Compound	Space group	Functional	ωp [eV]	RMS Fermi velocity [×10⁵ m/s]	Bulk resistivity × electron mean free path [×10⁻¹⁶ Ω m²]	Minimum unscreened plasma frequency [eV]	Plasma frequency along the direction where it is highest [eV]	Electrical resistivity times electron mean free path (ρ·λ) for transport along the best axis [×10⁻¹⁶ Ω m²]
Lu4AsS3	I4/mmm	r²SCAN	6.10	9.03	12.4	5.71	6.29	11.7
CaMgZn2Al	I-4m2	r²SCAN	6.24	8.17	10.8	6.12	6.47	10.6
Mg5CuZn	P4/mmm	r²SCAN	6.95	10.4	11.0	6.66	7.09	10.6
Sc4ZrCo	C2/m	r²SCAN	2.61	2.49	19.5	2.14	3.10	15.1